{"compound": "orthorhombic La2YAl2", "space_group": "Immm", "method": "r²SCAN", "density of states at the Fermi energy [per eV per atom]": 0.58}
{"compound": "orthorhombic MgRuCuGa", "space_group": "Pmmm", "method": "r²SCAN", "density of states at the Fermi energy [per eV per atom]": 0.33}
{"compound": "monoclinic Sn3TeSe6", "space_group": "P21/m", "method": "r2SCAN+rVV10", "density of states at the Fermi energy [per eV per atom]": 0.009}
{"compound": "rhombohedral Ba4Pd3NbO12", "space_group": "R-3m", "method": "r²SCAN", "density of states at the Fermi energy [per eV per atom]": 0.18}
{"compound": "hexagonal Hf2Ta2Al3", "space_group": "P6/mmm", "method": "r²SCAN", "density of states at the Fermi energy [per eV per atom]": 0.47}
{"compound": "cubic Sc6Al2C", "space_group": "Fm-3m", "method": "r²SCAN", "density of states at the Fermi energy [per eV per atom]": 0.87}
{"compound": "LaPdSb", "space_group": "P63/mmc", "method": "r2SCAN+rVV10", "density of states at the Fermi energy [per eV per atom]": 0.18}
{"compound": "RhPdSi2", "space_group": "Pmc21", "method": "r²SCAN", "density of states at the Fermi energy [per eV per atom]": 0.25}
{"compound": "PdBi4", "space_group": "P4/nbm", "method": "r2SCAN+rVV10", "density of states at the Fermi energy [per eV per atom]": 0.42}
{"compound": "La5PS4", "space_group": "I4/mmm", "method": "r2SCAN+rVV10", "density of states at the Fermi energy [per eV per atom]": 0.46}
{"compound": "cubic Eu2ZnGa", "space_group": "Fm-3m", "method": "r²SCAN", "density of states at the Fermi energy [per eV per atom]": 0.73}
{"compound": "Sc2PdIn", "space_group": "P4/mmm", "method": "r²SCAN", "density of states at the Fermi energy [per eV per atom]": 0.57}
{"compound": "orthorhombic Sc2MgIn3", "space_group": "Cmmm", "method": "r²SCAN", "density of states at the Fermi energy [per eV per atom]": 0.61}
{"compound": "trigonal Mn2C", "space_group": "P-31m", "method": "r²SCAN", "density of states at the Fermi energy [per eV per atom]": 0.58}
{"compound": "orthorhombic Sc3IrAg", "space_group": "Cmcm", "method": "r²SCAN", "density of states at the Fermi energy [per eV per atom]": 0.58}
{"compound": "rhombohedral Ni3RhSe6", "space_group": "R3", "method": "r²SCAN", "density of states at the Fermi energy [per eV per atom]": 0.33}
{"compound": "orthorhombic La3Ag4In4", "space_group": "Immm", "method": "r²SCAN", "density of states at the Fermi energy [per eV per atom]": 0.67}
{"compound": "hexagonal NdMgGa", "space_group": "P-62m", "method": "r²SCAN", "density of states at the Fermi energy [per eV per atom]": 0.11}
{"compound": "hexagonal Ti6RuTe2", "space_group": "P-62m", "method": "r²SCAN", "density of states at the Fermi energy [per eV per atom]": 0.85}
{"compound": "monoclinic Pd3Ag2Au4", "space_group": "C2/m", "method": "r²SCAN", "density of states at the Fermi energy [per eV per atom]": 0.29}
{"compound": "rhombohedral LaPtAu4", "space_group": "R3m", "method": "r²SCAN", "density of states at the Fermi energy [per eV per atom]": 0.55}
{"compound": "monoclinic MnIr2", "space_group": "Cm", "method": "r²SCAN", "density of states at the Fermi energy [per eV per atom]": 0.64}
{"compound": "orthorhombic NiCu", "space_group": "Pnma", "method": "r²SCAN", "density of states at the Fermi energy [per eV per atom]": 1.20}
{"compound": "rhombohedral AuSn2P", "space_group": "R3m", "method": "r²SCAN", "density of states at the Fermi energy [per eV per atom]": 0.32}
{"compound": "tetragonal Hf2Pd9Cu", "space_group": "P4/mmm", "method": "r²SCAN", "density of states at the Fermi energy [per eV per atom]": 0.50}
{"compound": "orthorhombic VMo3Cr4", "space_group": "Pmmm", "method": "r²SCAN", "density of states at the Fermi energy [per eV per atom]": 0.40}
{"compound": "YGaSi", "space_group": "I41md", "method": "r²SCAN", "density of states at the Fermi energy [per eV per atom]": 0.15}
{"compound": "trigonal Ti3MoGa2C2", "space_group": "P3m1", "method": "r²SCAN", "density of states at the Fermi energy [per eV per atom]": 0.24}
{"compound": "monoclinic SrCa2PuSe4", "space_group": "P2/m", "method": "r2SCAN+rVV10", "density of states at the Fermi energy [per eV per atom]": 0.26}
{"compound": "tetragonal Ag2ZnInS4", "space_group": "I-4", "method": "r²SCAN", "density of states at the Fermi energy [per eV per atom]": 0.71}
{"compound": "orthorhombic BaLa2MnN4", "space_group": "Cmcm", "method": "r²SCAN", "density of states at the Fermi energy [per eV per atom]": 0.12}
{"compound": "NiAuSn6", "space_group": "R-3", "method": "r²SCAN", "density of states at the Fermi energy [per eV per atom]": 0.43}